antiperovskite Sm3TlC
functional: r²SCAN
PDOS(EF) of samarium 5d orbitals per eV per atom of Sm: 0.17
PDOS(EF) of thallium 6s orbitals per eV per atom of Tl: 0.002
PDOS(EF) of thallium 6p orbitals per eV per atom of Tl: 0.12
PDOS(EF) of carbon 2p orbitals per eV per atom of C: 0.25

Ta2MoS6 in C2/m, No. 12
functional: r2SCAN+rVV10
PDOS(EF) of tantalum 5d orbitals per eV per atom of Ta: 0.26
PDOS(EF) of molybdenum 4d orbitals per eV per atom of Mo: 0.84
PDOS(EF) of sulfur 3p orbitals per eV per atom of S: 0.14

TiTaPdPt in P4mm, No. 99
functional: r²SCAN
PDOS(EF) of titanium 3d orbitals per eV per atom of Ti: 0.58
PDOS(EF) of tantalum 5d orbitals per eV per atom of Ta: 0.58
PDOS(EF) of palladium 4d orbitals per eV per atom of Pd: 0.18
PDOS(EF) of platinum 5d orbitals per eV per atom of Pt: 0.20

Ca2NiRhGe4 in Amm2, No. 38
functional: r²SCAN
PDOS(EF) of calcium 3d orbitals per eV per atom of Ca: 0.24
PDOS(EF) of nickel 3d orbitals per eV per atom of Ni: 0.41
PDOS(EF) of rhodium 4d orbitals per eV per atom of Rh: 0.45
PDOS(EF) of germanium 4s orbitals per eV per atom of Ge: 0.056
PDOS(EF) of germanium 4p orbitals per eV per atom of Ge: 0.32

Hf2Co2Ir2ZnAl in P-4m2, No. 115
functional: r²SCAN
PDOS(EF) of hafnium 5d orbitals per eV per atom of Hf: 0.30
PDOS(EF) of cobalt 3d orbitals per eV per atom of Co: 0.23
PDOS(EF) of iridium 5d orbitals per eV per atom of Ir: 0.18
PDOS(EF) of zinc 3d orbitals per eV per atom of Zn: 0.010
PDOS(EF) of aluminum 3p orbitals per eV per atom of Al: 0.17

V2Ni9Sn in P4/mmm, No. 123
functional: r²SCAN
PDOS(EF) of vanadium 3d orbitals per eV per atom of V: 1.71
PDOS(EF) of nickel 3d orbitals per eV per atom of Ni: 0.45
PDOS(EF) of tin 5s orbitals per eV per atom of Sn: 0.013
PDOS(EF) of tin 5p orbitals per eV per atom of Sn: 0.40

Ba2Zn3Si in Fmmm, No. 69
functional: r²SCAN
PDOS(EF) of barium 5d orbitals per eV per atom of Ba: 0.54
PDOS(EF) of zinc 3d orbitals per eV per atom of Zn: 0.004
PDOS(EF) of silicon 3p orbitals per eV per atom of Si: 0.27

NiTiSnSe3 in P21/m
functional: r2SCAN+rVV10
PDOS(EF) of nickel 3d orbitals per eV per atom of Ni: 0.16
PDOS(EF) of titanium 3d orbitals per eV per atom of Ti: 0.38
PDOS(EF) of tin 5s orbitals per eV per atom of Sn: 0.007
PDOS(EF) of tin 5p orbitals per eV per atom of Sn: 0.023
PDOS(EF) of selenium 4p orbitals per eV per atom of Se: 0.053

Sc2CoNi3 in R-3m, No. 166
functional: r²SCAN
PDOS(EF) of scandium 3d orbitals per eV per atom of Sc: 0.43
PDOS(EF) of cobalt 3d orbitals per eV per atom of Co: 0.74
PDOS(EF) of nickel 3d orbitals per eV per atom of Ni: 0.43

Y3NiRh2In3 in P-62m, No. 189
functional: r²SCAN
PDOS(EF) of yttrium 4d orbitals per eV per atom of Y: 0.54
PDOS(EF) of nickel 3d orbitals per eV per atom of Ni: 0.60
PDOS(EF) of rhodium 4d orbitals per eV per atom of Rh: 0.35
PDOS(EF) of indium 5s orbitals per eV per atom of In: 0.030
PDOS(EF) of indium 5p orbitals per eV per atom of In: 0.53

Ti4CBi2N in P-3m1, No. 164
functional: r²SCAN
PDOS(EF) of titanium 3d orbitals per eV per atom of Ti: 1.00
PDOS(EF) of carbon 2p orbitals per eV per atom of C: 0.058
PDOS(EF) of bismuth 6s orbitals per eV per atom of Bi: 0.020
PDOS(EF) of bismuth 6p orbitals per eV per atom of Bi: 0.37
PDOS(EF) of nitrogen 2p orbitals per eV per atom of N: 0.061

Nb10Ge6B in P-31m, No. 162
functional: r²SCAN
PDOS(EF) of niobium 4d orbitals per eV per atom of Nb: 0.60
PDOS(EF) of germanium 4s orbitals per eV per atom of Ge: 0.007
PDOS(EF) of germanium 4p orbitals per eV per atom of Ge: 0.085
PDOS(EF) of boron 2p orbitals per eV per atom of B: 0.050

BaSrAg2In2 in P-3m1, No. 164
functional: r²SCAN
PDOS(EF) of barium 5d orbitals per eV per atom of Ba: 0.52
PDOS(EF) of strontium 4d orbitals per eV per atom of Sr: 0.52
PDOS(EF) of silver 4d orbitals per eV per atom of Ag: 0.058
PDOS(EF) of indium 5s orbitals per eV per atom of In: 0.029
PDOS(EF) of indium 5p orbitals per eV per atom of In: 1.21

Ni8Ge2B3 in Pmmn, No. 59
functional: r²SCAN
PDOS(EF) of nickel 3d orbitals per eV per atom of Ni: 0.27
PDOS(EF) of germanium 4s orbitals per eV per atom of Ge: 0.040
PDOS(EF) of germanium 4p orbitals per eV per atom of Ge: 0.15
PDOS(EF) of boron 2p orbitals per eV per atom of B: 0.13

Ca4Pd3Au in Pmm2, No. 25
functional: r²SCAN
PDOS(EF) of calcium 3d orbitals per eV per atom of Ca: 0.26
PDOS(EF) of palladium 4d orbitals per eV per atom of Pd: 0.076
PDOS(EF) of gold 5d orbitals per eV per atom of Au: 0.029

Ti3InO in Pm-3m
functional: r²SCAN
PDOS(EF) of titanium 3d orbitals per eV per atom of Ti: 0.93
PDOS(EF) of indium 5s orbitals per eV per atom of In: 0.015
PDOS(EF) of indium 5p orbitals per eV per atom of In: 0.14
PDOS(EF) of oxygen 2p orbitals per eV per atom of O: 0.056

Y3CoGe2 in Pnma, No. 62
functional: r²SCAN
PDOS(EF) of yttrium 4d orbitals per eV per atom of Y: 0.44
PDOS(EF) of cobalt 3d orbitals per eV per atom of Co: 0.77
PDOS(EF) of germanium 4s orbitals per eV per atom of Ge: 0.007
PDOS(EF) of germanium 4p orbitals per eV per atom of Ge: 0.19

SrLaSe2 in R-3m, No. 166
functional: r2SCAN+rVV10
PDOS(EF) of strontium 4d orbitals per eV per atom of Sr: 0.32
PDOS(EF) of lanthanum 5d orbitals per eV per atom of La: 1.06
PDOS(EF) of lanthanum 4f orbitals per eV per atom of La: 0.17
PDOS(EF) of selenium 4p orbitals per eV per atom of Se: 0.063

MnRu5Ga6 in Immm, No. 71
functional: r²SCAN
PDOS(EF) of manganese 3d orbitals per eV per atom of Mn: 0.28
PDOS(EF) of ruthenium 4d orbitals per eV per atom of Ru: 0.41
PDOS(EF) of gallium 4s orbitals per eV per atom of Ga: 0.009
PDOS(EF) of gallium 4p orbitals per eV per atom of Ga: 0.10

MgIr3In2 in P4/mmm, No. 123
functional: r²SCAN
PDOS(EF) of iridium 5d orbitals per eV per atom of Ir: 0.28
PDOS(EF) of indium 5s orbitals per eV per atom of In: 0.009
PDOS(EF) of indium 5p orbitals per eV per atom of In: 0.085

MgPt2Cu in Cmmm, No. 65
functional: r²SCAN
PDOS(EF) of platinum 5d orbitals per eV per atom of Pt: 0.30
PDOS(EF) of copper 3d orbitals per eV per atom of Cu: 0.25

TbRuAsO in P4/nmm
functional: r²SCAN
PDOS(EF) of terbium 5d orbitals per eV per atom of Tb: 0.058
PDOS(EF) of ruthenium 4d orbitals per eV per atom of Ru: 0.71
PDOS(EF) of arsenic 4s orbitals per eV per atom of As: 0.001
PDOS(EF) of arsenic 4p orbitals per eV per atom of As: 0.11
PDOS(EF) of oxygen 2p orbitals per eV per atom of O: 0.013

Mg2Cu3Al2 in R-3m, No. 166
functional: r²SCAN
PDOS(EF) of copper 3d orbitals per eV per atom of Cu: 0.059
PDOS(EF) of aluminum 3p orbitals per eV per atom of Al: 0.35

Sc3Ga2 in I4/mcm, No. 140
functional: r²SCAN
PDOS(EF) of scandium 3d orbitals per eV per atom of Sc: 0.43
PDOS(EF) of gallium 4s orbitals per eV per atom of Ga: 0.005
PDOS(EF) of gallium 4p orbitals per eV per atom of Ga: 0.12

Ag2InF6 in P4_2/mnm, No. 136
functional: r²SCAN
PDOS(EF) of silver 4d orbitals per eV per atom of Ag: 1.01
PDOS(EF) of indium 5s orbitals per eV per atom of In: 0.009
PDOS(EF) of indium 5p orbitals per eV per atom of In: 0.015
PDOS(EF) of fluorine 2p orbitals per eV per atom of F: 0.13

Sc5Ni2Te2 in Pnma
functional: r²SCAN
PDOS(EF) of scandium 3d orbitals per eV per atom of Sc: 0.86
PDOS(EF) of nickel 3d orbitals per eV per atom of Ni: 0.22
PDOS(EF) of tellurium 5s orbitals per eV per atom of Te: 0.005
PDOS(EF) of tellurium 5p orbitals per eV per atom of Te: 0.048

Ag2Zn8Al3 in P2/m
functional: r²SCAN
PDOS(EF) of silver 4d orbitals per eV per atom of Ag: 0.034
PDOS(EF) of zinc 3d orbitals per eV per atom of Zn: 0.008
PDOS(EF) of aluminum 3p orbitals per eV per atom of Al: 0.33

Hf2GaC in R3m, No. 160
functional: r²SCAN
PDOS(EF) of hafnium 5d orbitals per eV per atom of Hf: 0.32
PDOS(EF) of gallium 4s orbitals per eV per atom of Ga: 0.026
PDOS(EF) of gallium 4p orbitals per eV per atom of Ga: 0.14
PDOS(EF) of carbon 2p orbitals per eV per atom of C: 0.033

Pd12CuAu3 in P4/mmm, No. 123
functional: r²SCAN
PDOS(EF) of palladium 4d orbitals per eV per atom of Pd: 1.27
PDOS(EF) of copper 3d orbitals per eV per atom of Cu: 0.15
PDOS(EF) of gold 5d orbitals per eV per atom of Au: 0.17

TiAl2Si in I4/mmm, No. 139
functional: r²SCAN
PDOS(EF) of titanium 3d orbitals per eV per atom of Ti: 1.10
PDOS(EF) of aluminum 3p orbitals per eV per atom of Al: 0.090
PDOS(EF) of silicon 3p orbitals per eV per atom of Si: 0.32

LaIn4SnS8 in R3m, No. 160
functional: r2SCAN+rVV10
PDOS(EF) of lanthanum 5d orbitals per eV per atom of La: 0.063
PDOS(EF) of lanthanum 4f orbitals per eV per atom of La: 0.010
PDOS(EF) of indium 5s orbitals per eV per atom of In: 0.20
PDOS(EF) of indium 5p orbitals per eV per atom of In: 0.086
PDOS(EF) of tin 5s orbitals per eV per atom of Sn: 0.008
PDOS(EF) of tin 5p orbitals per eV per atom of Sn: 0.077

Ba6Pt2P in C2/m, No. 12
functional: r2SCAN+rVV10
PDOS(EF) of barium 5d orbitals per eV per atom of Ba: 0.42
PDOS(EF) of platinum 5d orbitals per eV per atom of Pt: 0.028
PDOS(EF) of phosphorus 3p orbitals per eV per atom of P: 0.16